ωB97M-V/C-PCM//B3LYP-D4 run on aqueous Zn-S scission with HBr as the etching species (Zn(OH)(H2O)2-SH cluster for ZnS), 3 further explicit waters, etchant at 1 mol/L, its parts already together, direct path with no adduct (remark: this method missed its lab check; the change with temperature is unreliable; the metal has fewer neighbors than in many solids, so may react far more easily than its film; the metal may hold too few waters; ωB97M-V's barriers on metals are below measured ones) finished: log10 of the Eyring rate constant per bond (s⁻¹) at 80 °C and 1 M preassociated etchant = 5.1
LC-ωPBE-D3(BJ)/SMD//B3LYP-D4 run on aqueous Sn-O scission with OH⁻ as the etching species (Sn(OH)F2-OSn(OH)3 cluster for SnO2), 3 further explicit waters, etchant at 1 mol/L, hydrolysis (remark: this method missed its lab check; the change with temperature is unreliable; the metal has fewer neighbors than in many solids, so may react far more easily than its film; the metal may hold too few waters; ωB97M-V's barriers on metals are below measured ones; forms with a further bridge, which can be much lower, were left out) finished: log10 of the pseudo-first-order Eyring rate constant per bond in s⁻¹ at 80 °C and 1 mol/L etchant = 4.5
r2SCAN-D4/SMD//B3LYP-D4 run on aqueous Ga-N scission with HCl as the etching species (Ga(OH)F(H2O)-NHGa(OH)2(H2O) cluster for GaN), 3 further explicit waters, etchant at 1 mol/L, its parts already together, a path on which the metal first binds the new group (remark: this method missed its lab check; the change with temperature is unreliable; the metal has fewer neighbors than in many solids, so may react far more easily than its film; the metal may hold too few waters; ωB97M-V's barriers on metals are below measured ones; forms with a further bridge, which can be much lower, were left out) finished: log10 of the Eyring rate constant per bond (s⁻¹) at 80 °C and 1 M preassociated etchant = 4.7
r2SCAN-D4/SMD//B3LYP-D4 run on the aqueous cleavage of the Ta-O bond of TaO(OH)2-OTaO(OH)2 (a cluster model of Ta2O5) by F⁻, 2 further explicit waters, etchant at 1 mol/L, a path on which the metal first binds the new group (remark: this method missed its lab check; the change with temperature is unreliable; rough, as its top isn't a saddle; the metal has fewer neighbors than in many solids, so may react far more easily than its film; the metal may hold too few waters; ωB97M-V's barriers on metals are below measured ones; forms with a further bridge, which can be much lower, were left out) finished: log10 of the pseudo-first-order Eyring rate constant per bond in s⁻¹ at 80 °C and 1 mol/L etchant = 7.1
PBE0-D3(BJ)/SMD//B3LYP-D4 run on reaction SiF3-SiH2F + F⁻ (Si-Si cleavage, aqueous, Si cluster model), 3 further explicit waters, etchant at 1 mol/L, associative path (remark: this method missed its lab check; the change with temperature is unreliable; rough, as its top isn't a saddle) finished: log10 of the pseudo-first-order Eyring rate constant per bond in s⁻¹ at 80 °C and 1 mol/L etchant = 0.9
ωB97M-V/C-PCM//B3LYP-D4 run on the aqueous cleavage of the Al-Sb bond of AlCl2(H2O)-SbH2 (a cluster model of AlSb) by H3PO4, 3 further explicit waters, etchant at 1 mol/L, a path on which the metal first binds the new group (remark: this method missed its lab check; the change with temperature is unreliable; the metal has fewer neighbors than in many solids, so may react far more easily than its film; the metal may hold too few waters; ωB97M-V's barriers on metals are below measured ones) finished: log10 of the pseudo-first-order Eyring rate constant per bond in s⁻¹ at 80 °C and 1 mol/L etchant = 8.1, log10 of the pseudo-first-order Eyring rate constant per bond in s⁻¹ at 160 °C and 1 mol/L etchant = 6.9
ωB97M-V/C-PCM//B3LYP-D4 run on aqueous cleavage of the Si-H bond of SiH(CH3)2-H (a cluster model of hydrogen-rich SiC or SiCO) by water, 3 further explicit waters, in pure water, direct path with no adduct (remark: this method missed its lab check; the change with temperature is unreliable) finished: common logarithm of the transition-state theory (TST) rate per bond per second in pure water at 80 °C = -11.8, common logarithm of the transition-state theory (TST) rate per bond per second in pure water at 160 °C = -8.8
ωB97M-V/C-PCM//B3LYP-D4 run on aqueous cleavage of the Sn-O bond of Sn(CH3)2(OH)-OSn(OH)2CH3 (a cluster model of a tin-oxo resist) by water, 3 further explicit waters, in pure water, hydrolysis (remark: this method missed its lab check; the change with temperature is unreliable; rough, as its top isn't a saddle; the metal has fewer neighbors than in many solids, so may react far more easily than its film; the metal may hold too few waters; ωB97M-V's barriers on metals are below measured ones; forms with a further bridge, which can be much lower, were left out) finished: common logarithm of the transition-state theory (TST) rate per bond per second in pure water at 80 °C = 7.0, common logarithm of the transition-state theory (TST) rate per bond per second in pure water at 160 °C = 7.0
ωB97M-V/C-PCM//B3LYP-D4 run on the aqueous oxidation of the Si-Ge bond of SiH(GeH3)2-GeH3 (a cluster model of SiGe) by H2O2 with F⁻, 3 further explicit waters, etchant at 1 mol/L, its parts already together, multistep oxidation (remark: this method missed its lab check; the change with temperature is unreliable; ωB97M-V's barriers for Ge and SiGe are far above those from measured etch rates) finished: log10 of the Eyring rate constant per bond (s⁻¹) at 80 °C and 1 M preassociated etchant = -2.9
LC-ωPBE-D3(BJ)/SMD//B3LYP-D4 run on the aqueous cleavage of the Si-N bond of Si(SiH3)3-NHSiH3 (a cluster model of silicon-rich nitride) by water (helped by H3PO4), 3 further explicit waters, etchant at 1 mol/L, direct path with no adduct (remark: this method missed its lab check; the change with temperature is unreliable; ωB97M-V's Si-N barriers are far below those from measured etch rates) finished: log10 of the pseudo-first-order Eyring rate constant per bond in s⁻¹ at 80 °C and 1 mol/L etchant = 5.8, log10 of the pseudo-first-order Eyring rate constant per bond in s⁻¹ at 160 °C and 1 mol/L etchant = 5.2
ωB97M-V/C-PCM//B3LYP-D4 run on B–O bond breaking by OH⁻(aq) in the BF2-OSi(OH)3 cluster model of borosilicate glass, 3 further explicit waters, etchant at 1 mol/L, associative path (remark: this method missed its lab check; the change with temperature is unreliable; rough, as its top isn't a saddle) finished: log10 of the pseudo-first-order Eyring rate constant per bond in s⁻¹ at 80 °C and 1 mol/L etchant = -2.4
PBE0-D3(BJ)/SMD//B3LYP-D4 run on the aqueous cleavage of the Si-Ge bond of Si(GeH3)2(OH)-GeH3 (a cluster model of SiGe) by HF with H3O⁺, 3 further explicit waters, etchant at 1 mol/L, its parts already together, associative path (remark: this method missed its lab check; the change with temperature is unreliable; ωB97M-V's barriers for Ge and SiGe are far above those from measured etch rates) finished: log10 of the Eyring rate constant per bond (s⁻¹) at 80 °C and 1 M preassociated etchant = -5.1
DLPNO-CCSD(T)/CBS//B3LYP-D4 plus ωB97M-V/SMD solvation run on the aqueous oxidation of the Si-C bond of SiF3-CH2SiH3 (a cluster model of SiC or SiCO) by HO2⁻, 3 further explicit waters, etchant at 1 mol/L, multistep oxidation (remark: this method missed its lab check; the change with temperature is unreliable) finished: log10 of the pseudo-first-order Eyring rate constant per bond in s⁻¹ at 80 °C and 1 mol/L etchant = -6.5
r2SCAN-D4/SMD//B3LYP-D4 run on aqueous cleavage of the Si-O bond of Si(OSiH3)2(O⁻)-OSiH3 (a cluster model of SiO2 in an alkali) by acid hydrolysis with H3O⁺, 3 further explicit waters, etchant at 1 mol/L, associative path (remark: this method missed its lab check; the change with temperature is unreliable) finished: log10 of the pseudo-first-order Eyring rate constant per bond in s⁻¹ at 80 °C and 1 mol/L etchant = 3.7, log10 of the pseudo-first-order Eyring rate constant per bond in s⁻¹ at 160 °C and 1 mol/L etchant = 5.0
ωB97M-V/C-PCM//B3LYP-D4 run on Si-Si oxidation in SiF3-Si(SiH3)(GeH3)2 (SiGe model cluster) by H2O2(aq), 3 further explicit waters, etchant at 1 mol/L, multistep oxidation (remark: this method missed its lab check; the change with temperature is unreliable) finished: log10 of the pseudo-first-order Eyring rate constant per bond in s⁻¹ at 80 °C and 1 mol/L etchant = -0.1
r2SCAN-D4/SMD//B3LYP-D4 run on wet-etch step in which aqueous H3O⁺ breaks the Si-Br bond of Si(SiH3)3-Br (a model cluster for silicon previously etched with a halogen) by acid hydrolysis, 2 further explicit waters, etchant at 1 mol/L, associative path (remark: this method missed its lab check; the change with temperature is unreliable; rough, as its top isn't a saddle; probably too high, as the hydronium must stay beside the bond) finished: log10 of the pseudo-first-order Eyring rate constant per bond in s⁻¹ at 80 °C and 1 mol/L etchant = -1.2, log10 of the pseudo-first-order Eyring rate constant per bond in s⁻¹ at 160 °C and 1 mol/L etchant = -0.1
r2SCAN-D4/SMD//B3LYP-D4 run on rupture of the Si–N linkage upon OH⁻ attack on SiF3–N(SiH3)2 (a molecular model of silicon nitride) in aqueous media, no further explicit waters, etchant at 1 mol/L, associative path (remark: this method missed its lab check; the change with temperature is unreliable; with so few waters the barrier may be far off; ωB97M-V's Si-N barriers are far below those from measured etch rates) finished: log10 of the pseudo-first-order Eyring rate constant per bond in s⁻¹ at 80 °C and 1 mol/L etchant = 0.1
ωB97M-V/C-PCM//B3LYP-D4 run on H3O⁺-promoted hydrolysis of the Si–F bond of Si(OH)3-F in aqueous acid, 4 further explicit waters, etchant at 1 mol/L, associative path (remark: this method missed its lab check; the change with temperature is unreliable; probably too high, as the hydronium must stay beside the bond) finished: log10 of the pseudo-first-order Eyring rate constant per bond in s⁻¹ at 80 °C and 1 mol/L etchant = -4.3, log10 of the pseudo-first-order Eyring rate constant per bond in s⁻¹ at 160 °C and 1 mol/L etchant = -3.1
LC-ωPBE-D3(BJ)/SMD//B3LYP-D4 run on hydrolysis of the Ge-Ge bond in Ge(GeH3)(OH)2-GeH3 (a cluster model of germanium) in aqueous solution, 6 further explicit waters, in pure water, direct path with no adduct (remark: this method missed its lab check; the change with temperature is unreliable; ωB97M-V's barriers for Ge and SiGe are far above those from measured etch rates) finished: common logarithm of the transition-state theory (TST) rate per bond per second in pure water at 80 °C = -9.7, common logarithm of the transition-state theory (TST) rate per bond per second in pure water at 160 °C = -7.4
ωB97M-V/C-PCM//B3LYP-D4 run on water attack with Si–N bond rupture, facilitated by H3PO4 in aqueous solution, on SiH-NH at a corner of the Si4(NH)6 cage (a silicon nitride cluster with H on all other corners), 3 further explicit waters, etchant at 1 mol/L, associative path (remark: this method missed its lab check; the change with temperature is unreliable; rough, as its top isn't a saddle; ωB97M-V's Si-N barriers are far below those from measured etch rates) finished: log10 of the pseudo-first-order Eyring rate constant per bond in s⁻¹ at 80 °C and 1 mol/L etchant = 8.5, log10 of the pseudo-first-order Eyring rate constant per bond in s⁻¹ at 160 °C and 1 mol/L etchant = 7.5
ωB97M-V/C-PCM//B3LYP-D4 run on cleavage of Si-O in Si(CH2OH)(OH)2-OSiH3 by HF in water, Si(CH2OH)(OH)2-OSiH3 being a cluster model of either a low-k film or a silane monolayer, 3 further explicit waters, etchant at 1 mol/L, associative path (remark: this method missed its lab check; the change with temperature is unreliable) finished: log10 of the pseudo-first-order Eyring rate constant per bond in s⁻¹ at 80 °C and 1 mol/L etchant = 1.7
PBE0-D3(BJ)/SMD//B3LYP-D4 run on aqueous H2O2/HF oxidation of the Si-H bond, with Si(OSiH3)2(SiH3)-H as a cluster model of the native oxide of silicon, 3 further explicit waters, etchant at 1 mol/L, its parts already together, multistep oxidation (remark: this method missed its lab check; the change with temperature is unreliable) finished: log10 of the Eyring rate constant per bond (s⁻¹) at 80 °C and 1 M preassociated etchant = -5.3
PBE0-D3(BJ)/SMD//B3LYP-D4 run on the aqueous oxidation of the Si-Si bond of SiH2F-SiH3 (a cluster model of silicon) by H2SO5, 3 further explicit waters, etchant at 1 mol/L, its parts already together, multistep oxidation (remark: this method missed its lab check; the change with temperature is unreliable) finished: log10 of the Eyring rate constant per bond (s⁻¹) at 80 °C and 1 M preassociated etchant = -0.6, log10 of the Eyring rate constant per bond (s⁻¹) at 130 °C and 1 M preassociated etchant = 0.0
r2SCAN-D4/SMD//B3LYP-D4 run on aqueous Zr-O scission with HF2⁻ as the etching species (Zr(OH)F2-OZr(OH)3 cluster for ZrO2), 3 further explicit waters, etchant at 1 mol/L, a path on which the metal first binds the new group (remark: this method missed its lab check; the change with temperature is unreliable; the metal has fewer neighbors than in many solids, so may react far more easily than its film; the metal may hold too few waters; ωB97M-V's barriers on metals are below measured ones; forms with a further bridge, which can be much lower, were left out) finished: log10 of the pseudo-first-order Eyring rate constant per bond in s⁻¹ at 80 °C and 1 mol/L etchant = 6.6